First-principles data

When the recoil ejection of SiF from the surface of Si₀.₅Ge₀.₅(100)-(2×1) with one H per dimer atom and 1.6 F per nm² substituted for H (single trajectory, E_recoil = 7.872 eV, SiF kicked collectively along the outward normal, 1 Si–Si + 2 Si–Ge bonds to the surface, Si depth 1.55 Å below the top atom, cell area 1.22 nm², 0 K) is calculated with r²SCAN molecular dynamics, the kinetic energy of the SiF along the normal (at 107.8 fs) is 0.89 eV, the kinetic energy of the SiF along the normal (at 136.3 fs) is 0.62 eV and the kinetic energy of the SiF along the normal (at 170.8 fs) is 0.44 eV.